Calculated properties

GaHgLiF₆ (P-31c)
functional: r2SCAN+rVV10
E_form: -2.58 eV per atom

NbXeF7 (P21/c)
functional: r2SCAN+rVV10
E_form: -2.46 eV per atom